Formula, Space group, Case, Functional, Remark, Result
α-V₂Zn₂O₇, -, -1% [001] uniaxial strain, DFT (r2SCAN), -, lowest zone-centre optic mode frequency (negative when imaginary) 72.08 cm^-1; mean clamped-ion dielectric constant 4.153; isotropically averaged refractive index n(λ → ∞) 2.038
tetragonal NbHfTi₂C₄, P4mm, -, DFT (PBEsol), -, "lowest zone-centre optic mode frequency (negative when imaginary) 146.7 cm^-1; ρab (phonon-limited, 300 K) 21.61 μΩ·cm; c-axis resistivity due to electron-phonon scattering at room temperature 16.57 μΩ·cm; electron-phonon interaction constant lambda 0.433; electron mean free path at room temperature 7.592 nm"
monoclinic GaTe, C2/m, -, HSE06+D3(BJ), -, lowest zone-centre optic mode frequency (negative when imaginary) 41.64 cm^-1
tetragonal ZnAu₂Pd, I4̄m2, -, DFT (PBEsol), -, "lowest zone-centre optic mode frequency (negative when imaginary) 101.3 cm^-1; ρab (phonon-limited, 300 K) 6.373 μΩ·cm; c-axis resistivity due to electron-phonon scattering at room temperature 3.017 μΩ·cm; electron-phonon interaction constant lambda 0.194; electron mean free path at room temperature 24.27 nm"
Ti2Zr2N3, C2/m, -, DFT (PBEsol), -, lowest zone-centre optic mode frequency (negative when imaginary) 181.6 cm^-1; electron-phonon interaction constant lambda 0.311; electron mean free path at room temperature 7.974 nm
orthorhombic Si₃CSn₂, Imm2, ε_biax = +0.75% in the (100) plane, PET-OMAD-S (machine-learned potential), -, lowest zone-centre optic mode frequency (negative when imaginary) 54.83 cm^-1
rock-salt InN, Fm-3m, -1.6% biaxial strain in the (110) plane, optB88-vdW, -, lowest zone-centre optic mode frequency (negative when imaginary) 241.5 cm^-1
rhombohedral Cd₄ZnS₂Te₃, R3m, -, DFT (r2SCAN), -, "lowest zone-centre optic mode frequency (negative when imaginary) 22.27 cm^-1; lattice thermal conductivity at room temperature, averaged over x, y and z 3.324 W/(m·K); κL (⊥ c, 300 K) 3.838 W/(m·K); mean κ_lat of the monoisotopic crystal at room temperature 3.374 W/(m·K)"
tetragonal AuNaBa₂O₄, P4/mmm, -, hybrid DFT (HSE06), -, lowest zone-centre optic mode frequency (negative when imaginary) 62.24 cm^-1
trigonal ScLiTe₂, P3̄m1, -, DFT (LDA), -, lowest zone-centre optic mode frequency (negative when imaginary) 99.73 cm^-1
Mg3ZnTe4, P-43m, "+4.5% biaxial strain in the (111) plane, other dimensions held", DFT (r2SCAN), -, lowest zone-centre optic mode frequency (negative when imaginary) 64.38 cm^-1; mean clamped-ion dielectric constant 5.594; isotropically averaged refractive index n(λ → ∞) 2.365
Pb2SnSTe2, P3m1, at 3 GPa, CHGNet 0.3.0 (machine-learned potential), -, lowest zone-centre optic mode frequency (negative when imaginary) 27.50 cm^-1
hexagonal ZnBaGe, P6₃/mmc, ε_biax = +1.6% in the (0001) plane, MACE-MPA-0 (machine-learned potential), -, lowest zone-centre optic mode frequency (negative when imaginary) 60.64 cm^-1
rhombohedral CaSrNCl, R3m, -, r2SCAN+D4, -, lowest zone-centre optic mode frequency (negative when imaginary) 120.1 cm^-1; mean clamped-ion dielectric constant 4.325; isotropically averaged refractive index n(λ → ∞) 2.080; birefringence (ne − no) -0.087
orthorhombic Cr₂MnMo₃V₆, Cmmm, -, DFT (r2SCAN), -, lowest zone-centre optic mode frequency (negative when imaginary) 152.3 cm^-1
tetragonal InCuAg₂, I4/mmm, -, DFT (PBEsol), -, lowest zone-centre optic mode frequency (negative when imaginary) 85.78 cm^-1
cubic Cu₃TiS₄, P4̄3m, -, MACE-MPA-0 (machine-learned potential), -, lowest zone-centre optic mode frequency (negative when imaginary) 81.64 cm^-1
Pd2AgZn, Fm-3m, at 16 GPa, CHGNet 0.3.0 (machine-learned potential), -, lowest zone-centre optic mode frequency (negative when imaginary) 149.0 cm^-1
tetragonal AlAsO₄, I4₁md, -, DFT (PBEsol), -, "lowest zone-centre optic mode frequency (negative when imaginary) 153.8 cm^-1; lattice thermal conductivity at room temperature, averaged over x, y and z 26.34 W/(m·K); κL (⊥ c, 300 K) 24.59 W/(m·K); lattice contribution to the c-axis thermal conductivity at room temperature 29.84 W/(m·K); mean κ_lat of the monoisotopic crystal at room temperature 26.37 W/(m·K)"
tetragonal SnScMg₂, P4/mmm, ε_biax = -1.2% in the (001) plane, CHGNet 0.3.0 (machine-learned potential), -, lowest zone-centre optic mode frequency (negative when imaginary) 34.99 cm^-1
tetragonal NbGe₂, I4/mmm, -, HISS+SOC, -, lowest zone-centre optic mode frequency (negative when imaginary) 157.9 cm^-1
Mn2FeCo, Pmm2, at 4 GPa, PET-OMat-S (machine-learned potential), -, lowest zone-centre optic mode frequency (negative when imaginary) 162.7 cm^-1
cubic NaRbO, F4̄3m, -, DFT (LDA), -, lowest zone-centre optic mode frequency (negative when imaginary) 137.7 cm^-1
tetragonal YC2, I4/mmm, +2% biaxial strain in the (001) plane, hybrid DFT (HSE06), -, lowest zone-centre optic mode frequency (negative when imaginary) 298.1 cm^-1
tetragonal Ta₂Si₃C₄Ge, I4̄m2, ε_biax = -3% in the (110) plane, PET-OMat-S (machine-learned potential), -, lowest zone-centre optic mode frequency (negative when imaginary) 51.79 cm^-1
tetragonal Ga₂NiRuCa, I4̄m2, -, SevenNet-l3i5 (machine-learned potential), -, lowest zone-centre optic mode frequency (negative when imaginary) 84.42 cm^-1
trigonal ScCsGeBr₆, P312, shear strain of +4.5% between the [112̄0] and [0001] directions, DFT (PBEsol), -, lowest zone-centre optic mode frequency (negative when imaginary) 20.95 cm^-1; mean clamped-ion dielectric constant 3.680; isotropically averaged refractive index n(λ → ∞) 1.918
CuSiO3, Pmma, -, r2SCAN+rVV10, not the ground state; doubtful, lowest zone-centre optic mode frequency (negative when imaginary) 46.72 cm^-1
scheelite NbLuO₄, I4₁/a, ε_biax = +0.5% in the (001) plane, DFT (r2SCAN), -, lowest zone-centre optic mode frequency (negative when imaginary) 108.2 cm^-1; mean clamped-ion dielectric constant 4.579; isotropically averaged refractive index n(λ → ∞) 2.140; birefringence (ne − no) -0.082
rhombohedral Ge₃Si₁₁, R3m, +2.4% axial strain along [11̄00] at fixed cross-section, DFT (r2SCAN), -, lowest zone-centre optic mode frequency (negative when imaginary) 55.92 cm^-1
tetragonal AlInNi₂Pt₂Ti₂, P4̄m2, -0.5% [001] uniaxial strain, DFT (PBEsol), -, lowest zone-centre optic mode frequency (negative when imaginary) 60.22 cm^-1
SrZnO2, R-3m, at 12 GPa, DFT (PBEsol), -, lowest zone-centre optic mode frequency (negative when imaginary) 107.5 cm^-1